Mg4N2Se (Cmcm) by r2SCAN (remark: without LO-TO splitting) → highest-frequency Γ mode without LO–TO splitting 632 cm⁻¹
magnesium cadmium mercury selenide MgCdHg2Se4 (Pm) by HSE06 (remark: without LO-TO splitting) → highest-frequency Γ mode without LO–TO splitting 269 cm⁻¹